First-principles data

A 2D form of vanadium ditelluride (on the lattice of TaTe2) was studied in LDA, where its lowest optical phonon at the zone centre (negative if imaginary) equals 102.5 cm⁻¹. zirconia [P4₂/nmc] was studied in PBE+U, where its lowest optical phonon at the zone centre (negative if imaginary) equals 73.25 cm⁻¹. Within optB88-vdW, a 2D form of hafnium silicon telluride (+1% biaxial strain in its plane) is found to have a lowest optical phonon at the zone centre (negative if imaginary) of 42.64 cm⁻¹. SrMg₂CO [P3m1] (-1.6% biaxial strain in the (10-10) plane) was studied in SevenNet-0 (machine-learned potential), where its lowest optical phonon at the zone centre (negative if imaginary) equals 130.6 cm⁻¹. Within PBEsol, MoNi₂Al [Fm3̄m] is found to have a lowest optical phonon at the zone centre (negative if imaginary) of 142.7 cm⁻¹. Within PBEsol, Ga₃AlP₄ [Amm2] is found to have a lowest optical phonon at the zone centre (negative if imaginary) of 73.96 cm⁻¹, a mean electronic relative permittivity of 10.04 and a long-wavelength refractive index (mean over directions) of 3.169. Ga₄AsSb₃ [Amm2] was studied in SevenNet-l3i5 (machine-learned potential), where its lowest optical phonon at the zone centre (negative if imaginary) equals 43.81 cm⁻¹. Within WC, CdHgSe₂ [P4̄m2] (-0.5% biaxial strain in the (001) plane) is found to have a lowest optical phonon at the zone centre (negative if imaginary) of 25.23 cm⁻¹. Ag₂TaNbO₆ [C2/c] was studied in MACE-MPA-0 (machine-learned potential), where its lowest optical phonon at the zone centre (negative if imaginary) equals -32.84 cm⁻¹. CoAuTl3 [P3m1] was studied in MACE-MPA-0 (machine-learned potential), where its lowest optical phonon at the zone centre (negative if imaginary) equals 34.85 cm⁻¹. AlGaBi₂ [P4/mmm] was studied in PET-OMAD-S (machine-learned potential), where its lowest optical phonon at the zone centre (negative if imaginary) equals -51.87 cm⁻¹. MgHgO2 [P3m1] was studied in PBEsol, where its lowest optical phonon at the zone centre (negative if imaginary) equals 41.20 cm⁻¹.